First-principles data

crystal  space group  functional  remark  excess enthalpy over a mechanical mixture of P6/mmm LaZn₃Si₂ and P6/mmm LaZn₃Pb₂ [meV per atom]
LaZn₃PbSi  P6₃/mmc, no. 194  DFT (PBEsol)  doubtful: the cell and its end members may not have kept one structure  71.66
La₂Zn₆Pb₃Si  P-6m2, no. 187  revTPSS  doubtful: it includes the strain energy of another functional's geometry  24.04